Computed values

PBE gives Rb4PdPtC4 [C2/m] a transverse speed of sound in a polycrystal of 1.868 km/s and an elastic Debye temperature of 206.6 K.
PET-MAD-S 1.6 (machine-learned potential) gives AlGaF6 [R-3] a shear modulus (Hill average) of 56.00 GPa, a Young's modulus (Hill average) of 116.8 GPa, an energy of mixing from GaF3 and AlF3 in the R-3c structure of 4.998 meV/atom, a Poisson's ratio (Hill average) of 0.043, a longitudinal speed of sound in a polycrystal of 5.436 km/s and a transverse speed of sound in a polycrystal of 3.757 km/s.
SevenNet-l3i5 (machine-learned potential) gives Gd8O8Se3S [P-3m1] a volume of 18.1 Å³/atom.
PET-OMat-S (machine-learned potential) predicts that a neutral nitrogen vacancy (site 2 of 8) in In4Ga3AlN8 [Cm] (32-atom supercell, elemental reference states) has a formation energy of 0.74 eV.
SevenNet-0+D3(BJ) (machine-learned potential) gives La3YAl4O12 [Im-3m] a highest zone-centre vibration of the computed cell of 759.2 cm⁻¹.
PBE gives a neutral Te vacancy in a sheet of Sc2Se2Te (35-atom cell) (remark: doubtful: the moment doesn't fit the electron count, so bands are partly filled on this k-mesh) a theoretical widest gap near the Fermi level of 0.680 eV and a theoretical gap between filled and empty levels of 0.000 eV.
PBEsol gives the (100) surface of Cu2Zn [I4/mmm] (3.9 Å film) a work function of 4.26 eV.
PBEsol gives the (10-10) PbSn2SSe2 surface [P-3m1] (3.6 Å thick film) an ionization potential of 4.53 eV.